First-principles data

1. cesium platinum chloride Cs2PtCl4 (space group P4/mmm), neutral vacancy on the Cl sublattice (VCl), supercell size: 28 atoms, reference: pure elements: DFT-r2SCAN defect formation energy 3.0 eV